## TiSi (Pnma), Cd hopping between interstitial positions, lattice constants b < c < a
DFT-r2SCAN results
m_Cd at the TS: 0 Bohr magnetons
defect relaxation volume in the saddle-point configuration: 32.1 Å^3
minimum Cd-Si distance at the transition state: 2.48 Å
minimum Cd-Ti distance at the transition state: 2.63 Å

## substitutional In on an Hf site near the amorphous HfO2/amorphous InGa3Zn2O8 interface, 1.5 Å from interface 1 in a-HfO2, coordinated by 5 O
DFT-HSE06 results
remark: one site in one model
net spin moment, q = -1: 0.00 Bohr magnetons
shortest bond distance from the In atom, to a neighbouring O, charge state -1: 2.074 Å
net atomic charge on the In atom from IAO population analysis, charge state -1: 1.22 e

## N on O's site near the interface of amorphous HfO2 on amorphous InGaZn4O7, 0.2 Å into the amorphous InGaZn4O7 from interface 2, at a site bonded to 2 Hf + 1 Zn, Fermi level at the VBM of amorphous InGaZn4O7, against N2 molecules and O2 molecules
DFT-HSE06 results
remark: one site in one model; not checked against measurements
formation energy for a defect charge of +2: 0.60 eV
formation energy for a defect charge of +1: 2.71 eV
formation energy for a defect charge of 0: 5.22 eV
formation energy for a defect charge of -1: 7.88 eV

## gas-phase oxidative addition Rh(acac)(cod) + N2H4 → Rh(acac)(NH2)2(cod), acac: acetylacetonate, cod: 1,5-cyclooctadiene
PBE0-D3(BJ)//ωB97X-D3(BJ) results
remark: the same calculation in ωB97M-V missed its lab check on activation energies; spin-contaminated
enthalpy barrier at 298 K with respect to the free reactants on the singlet potential energy surface: 198.9 kJ/mol

## gaseous Fe(CO)4(N2), name: tetracarbonyl(dinitrogen)iron
ωB97M-V without VV10//ωB97X-D3(BJ) results
total dipole moment: 1.14 D

## AlF3, primary F recoil, α-AlF3, CN = 2 (Al), 176 atoms, 0 K, knock-on ~3° from [11-20], 39° from the closest bond, miss distance 0.2 Å to the F atom 4.8 Å in front, one MD run with 22.6 eV PKA energy
r2SCAN molecular dynamics results
elapsed time t at peak PE: 54.6 fs
PKA displacement magnitude Δr at maximum E_pot: 2.94 Å
shortest Al-Al interatomic distance in the supercell during the trajectory: 3.06 Å
shortest Al-F interatomic distance in the supercell during the trajectory: 1.33 Å
shortest F-F interatomic distance in the supercell during the trajectory: 1.53 Å

## [Ga(C4H13N3)(H2O)3]3+ (solvent: water), octahedral, singlet, ligand bound by 3 amine N; ligand, in any protonation state: diethylenetriamine
ωB97M-V/SMD//B3LYP-D4 with 12 explicit outer waters results
combined IAO charge of all outer-sphere H2O molecules: 0.63 e

## gaseous Ni(MeCp)(OH), name: hydroxo(methylcyclopentadienyl)nickel
G0W0@ωB97X-D3(BJ)//ωB97X-D3(BJ) results
remark: not checked against measurements
binding energy of occupied level 31 counted down from the HOMO, degenerate levels counted once: 27.4 eV
binding energy of occupied level 32 counted down from the HOMO, degenerate levels counted once: 28.9 eV

## amorphous HfSiO4 network, reaction Si-O + HCl → Si-Cl + H-O of one molecule with one Si-O bond, FS, typical bond of 1.65 Å, Si bonded to 4 O, leaving O to 1 Si and 2 Hf at 95° and 127° to it
r2SCAN+rVV10 results
remark: a learned potential made the glass; other bonds change too; the molecule splits at another bond first
distance of the departing oxygen atom from the attacked silicon atom: 3.04 Å
distance from the molecule-derived Cl to the attacked Si site: 2.12 Å
distance between the Cl of the molecule and the transferred H: 2.28 Å
r(leaving O···transferred H): 0.98 Å

## GaN, Na atom occupying a Ga lattice site (Na_{Ga}), 1 × 10^20 defects per cm^3, each with charge +1 and 3 unpaired electrons, no scattering by free carriers, mean over crystal directions
r2SCAN + T-matrix and Boltzmann transport results
remark: this method missed its lab check on dopants that give free carriers; the defect's scattering is probably a little low; leaves out scattering by the defect's spin or reorientation; the change in the bonds probably reaches beyond the atoms calculated; sensitive to a small gap between the defect's levels
reduction in lattice thermal conductivity at room temperature: 65 %
thermal resistivity increment ΔW (300 K): 7.7 m K/kW

## perovskite BaTiO3/BaSnO3 (001) superlattice, 3 and 1 cation planes in turn, stress-free, space group Amm2, pseudocubic axes a ≤ b
DFT-PBEsol results
remark: not checked against measurements
mean polar displacement Δ_Ti along a: 0.140 Å
average polar displacement of Ti along b: 0.140 Å
average polar displacement of Ti along c: 0.000 Å

## gaseous GeF2Br2, name: dibromodifluorogermane
G0W0@ωB97X-D3(BJ)//ωB97X-D3(BJ) results
remark: not checked against measurements
binding energy of occupied level 10 counted down from the HOMO, degenerate levels counted once: 25.5 eV
binding energy of occupied level 11 counted down from the HOMO, degenerate levels counted once: 37.0 eV

## zirconium diffusion along the CSL heterointerface of Mo(110) and Ti-terminated TiN(111), 14:13 surface unit cells, twist angle 0.8°, in-plane strain in TiN of 0.2% and -2.7%
DFT-r2SCAN results
remark: this method missed its lab check; an idealized interface
E(substitutional Zr) − E(most stable Zr state there): 0.00 eV
energy of substitutional Zr paired with an Mo-site vacancy, relative to the lowest-energy Zr state there: 2.40 eV

## breakdown of CH3OH already adsorbed on Hf/N-terminated HfN(100) into CH3* and OH*
optB88-vdW//rev-vdW-DF2 results
remark: the same calculation in rev-vdW-DF2 missed its lab check
activation barrier relative to the adsorbed reactant: 0.80 eV
Ea,app (from the gas-phase reactant): -0.16 eV

## ferroelectric orthorhombic HfO2, H–Ti defect pair (H_{i}–Ti_{Hf}), charge -2, spin 1/2, about C1 symmetry, nucleus: Hf with 7 O at 2.02 to 2.30 Å, 3.72 Å from the atom with the most spin
DFT-HSE06 results
remark: the electron may be partly the host's own
Voronoi atomic spin population ρ: 0.002 electrons
atomic d spin population ρd (PAW sphere): 0.002 electrons

## amorphous Ga-Zn mixed oxide with a molar Ga-to-Zn ratio of 5:1, O atom (bonded to 3 Ga; 3.85 Å from the defect) at interstitial H (charge +1; as a hydroxyl; nearest metals Ga at 2.4 Å, Zn at 2.6 Å, Ga at 2.6 Å, Zn at 3.1 Å and Ga at 3.1 Å)
LAK on r2SCAN geometries results
remark: such values missed their lab check; a learned potential made the glass; includes a lasting rearrangement of the glass
C_Q(¹⁷O): 4.87 MHz

## 4H-SiC (P63mc), P on C's site next to Sc on Si's site, 4H polytype, charge +1, spin 1/2, on the quasi-cubic site of C and the quasi-cubic site of Si, about Cs symmetry, nucleus: C with 3 Si at 1.83 to 1.85 Å and 1 Sc at 2.07 Å, 3.68 Å from the atom with the most spin, mean of 2 alike
PBEsol on HSE06 geometries results
remark: rough, as it's sensitive to the k-mesh
A_iso(¹³C): 1.61 MHz
¹³C anisotropic hyperfine parameter b (A∥ = a + 2b): 3.31 MHz

## Ru(Me-amd)2(CO)2 adsorbed on Ru(10-15) precovered with 10.6 B per nm², 1.69 nm² cell, Me-amd: N,N'-dimethylacetamidinate
rev-vdW-DF2 results
remark: the surface itself rearranges; a bond is so stretched that an adsorbate may be little more than its pieces; the search may have missed a lower arrangement of the layer
shortest adsorbate-to-substrate Ru–B bond distance: 2.61 Å
nearest-neighbour distance from adsorbate Ru to surface Ru: 2.65 Å
shortest adsorbate-to-substrate N–B bond distance: 1.56 Å
shortest adsorbate-to-substrate C–Ru bond distance: 1.88 Å
shortest adsorbate-to-substrate O–Ru bond distance: 2.34 Å
largest Ru-N bond length inside the adsorbate: 2.18 Å

## the aqueous cleavage of the Sc-N bond of ScCl2(H2O)-NHSc(OH)2(H2O) (a cluster model of ScN) by HF2⁻, 3 further explicit waters, etchant at 1 mol/L, a path on which the metal first binds the new group
ωB97M-V/SMD//B3LYP-D4 results
remark: this method missed its lab check; rough, as its top isn't a saddle; the metal has fewer neighbors than in many solids, so may react far more easily than its film; the metal may hold too few waters; ωB97M-V's barriers on metals are below measured ones; forms with a further bridge, which can be much lower, were left out
Gibbs free energy of activation ΔG‡ at 25 °C for the greatest climb from the reactants or any previously reached minimum: 60.9 kJ/mol
log10 of the reaction rate per bond in 1/s from the Eyring equation at 25 °C with 1 M etchant: 2.1

## bare GaAs(110) surface with no adsorbates, band of the symmetric Si-C stretch of CH3 bonded to Si (one mode per cell) at the reacting site after the step SiMe3(NMe2) → SiMe3* + NMe2*, cell area 1.4 nm²
r2SCAN+rVV10 results
remark: the product may have lower forms
wave number (harmonic): 625 cm^-1
harmonic vibrational frequency upon H-to-D isotopic substitution: 560 cm^-1

## the gas-phase protolysis WO2Cl2 + H2O2 → WO2(OOH)Cl + HCl
transition-state theory with Eckart tunneling on CCSD(T)//ωB97X-D3(BJ) results
remark: the same calculation in ωB97M-V missed its lab check on rates; its basis overbinds saddles with such heavy atoms, so the barrier is probably too low
log10 of the high-pressure-limit rate constant (cm³ molecule⁻¹ s⁻¹) at 100 °C: -19.7
log10 of the high-pressure-limit rate constant (cm³ molecule⁻¹ s⁻¹) at 200 °C: -18.7
log10 of the high-pressure-limit rate constant (cm³ molecule⁻¹ s⁻¹) at 300 °C: -17.9
log10 of the high-pressure-limit rate constant (cm³ molecule⁻¹ s⁻¹) at 400 °C: -17.4

## orthorhombic (Pca2_1) ZrO2(111) ferroelectric capacitor with Ru(0001) electrodes at zero bias, 6 cation planes thick, hcp Ru strained to fit the film, abrupt single-domain model, polarization counted from cubic fluorite, with 1/2 O added for each outermost cation at its top interface, polarized away from the top interface, planes counted from the interface that the polarization points away from
r2SCAN+rVV10 results
remark: not checked against measurements
Fermi-level density of states of cation layer 1: 0.017 per eV per cation
Fermi-level density of states of cation layer 2: 0.00086 per eV per cation
Fermi-level density of states of cation layer 3: 6.8e-05 per eV per cation
Fermi-level density of states of cation layer 4: 0.00026 per eV per cation
Fermi-level density of states of cation layer 5: 0.0050 per eV per cation
Fermi-level density of states of cation layer 6: 0.10 per eV per cation

## bare Pnma-NiSi(010) (shortest cell edge along b), surface Ni atom (bonded to 4 Si, and to C and Co of the adsorbate; 0.1 Å above the adsorbate-free surface's top heavy atom) beside intact adsorbed CoCp(CO)2, at a coverage of 0.89/nm²
r2SCAN on r2SCAN+rVV10 geometries results
remark: the thin slab distorts; the surface is metastable, as it has a lower form; partly dissociated, with a bond stretched by over 18%
Bader effective charge of nickel in the ground state: -0.34 e
Bader charge of Ni with the core hole (hole charge included): 0.01 e

## α-cristobalite SiO2(101) with 4.9 single silanols per nm², reaction O-Mn(EtCp)* + H2S → O-Mn(SH)* + EtCpH (co-reactant's ligand exchange; following O-H* + Mn(EtCp)2 → O-Mn(EtCp)* + EtCpH; the grafted Mn is bonded to one O and one OH of the surface), 1.63 nm² cell
transition-state theory on HSE06-D3(BJ)//r2SCAN+rVV10 results
remark: r2SCAN+rVV10 missed its lab check on barriers; the products lie above the transition state
log10 of the rate coefficient in s⁻¹ for crossing the barrier out of the adsorbed state at 300 °C: 7.9
log10 of the rate coefficient in s⁻¹ for crossing the barrier out of the adsorbed state at 400 °C: 8.5